Calculated properties

Na₂CuN (P4/mmm) by RPA@r2SCAN (remark: doubtful: the cell and its end members may not have kept one structure) → formation energy referenced to the Pm-3m phases of Cu₃N and Na₃N -176.8 meV per atom
NaCu₂N (P4/mmm) by MACE-MPA-0 (machine-learned potential) (remark: doubtful: the cell and its end members may not have kept one structure) → formation energy referenced to the Pm-3m phases of Cu₃N and Na₃N -195.7 meV per atom